According to r²SCAN+rVV10, the reaction O-Mn(EtCp)* + H2 → O-MnH* + EtCpH (co-reactant's ligand exchange; following O-H* + Mn(EtCp)2 → O-Mn(EtCp)* + EtCpH; the grafted Mn is bonded to one O and one OH of the surface) on α-cristobalite SiO2(101) with single silanols (one OH per surface Si) at 4.9 per nm² (1.63 nm² slab cell) (remark: not checked against measurements) has an adsorption energy before reaction (negative if bound) of -0.07 eV, a reaction energy (from the separated reactants to the separated products) of 1.29 eV, a reaction energy (from the separated reactants to the adsorbed products, before desorption) of 0.39 eV and a desorption energy of the gaseous product of 0.89 eV.
At the harmonic transition-state theory on r²SCAN+rVV10//rev-vdW-DF2 level, H2* → 2 H* on the (110) facet of Al3Ti, Al-terminated and precovered with 17.1 Al per nm² (simulation cell of 1.4 nm² in the surface plane) (remark: the same calculation in rev-vdW-DF2 missed its lab check on clean surfaces' barriers; DFT didn't follow the whole path) shows a log10 of the forward rate constant in s⁻¹ (200 °C) of -0.2, a log10 of the forward rate constant in s⁻¹ (300 °C) of 1.5, a log10 of the forward rate constant in s⁻¹ (400 °C) of 2.7, a log10 of the backward rate constant in s⁻¹ (300 °C, per site at unit coverages) of 4.5 and a log10 of the reaction probability per collision from the gas (300 °C) of -9.8.